First-principles data

DFT (r2SCAN) predicts that TiSb in P2_13, #198 has a calculated band gap including spin-orbit coupling of 0.00 eV.